## amorphous InGaZnO$_4$, Ga atom (bonded to 4 O; 2.26 Å from the defect) at interstitial H (charge -1; as a hydroxyl; nearest metals Ga at 2.3 Å, Ga at 2.4 Å, Zn at 2.4 Å, In at 2.6 Å and Zn at 2.7 Å)
LAK on r2SCAN geometries results
remark: such values missed their lab check; a learned potential made the glass; it may ionize in a larger cell; metals trap two of the electrons, and in HSE06 such forms are almost never as stable as charge +1; includes a lasting rearrangement of the glass
NQCC C_Q for Ga-71: -10.4 MHz